Simulation summary

Formula & System & Theory & Remark & Defect level (+7/+5) above E$_{V}$ of a-InGaZnO$_{4}$ [eV] \\
\hline
N on O's site near the interface of amorphous SiO2 on amorphous InGaZnO4 & 3.0 Å into the amorphous InGaZnO4 from interface 1 & TASK & one site in one model; one charge is only metastable; the glass itself may hold the carrier; includes a wider rearrangement of the stack; an unsure charge correction; its depth differs with its charge; the same calculation in HSE06 missed its lab check & -0.74 \\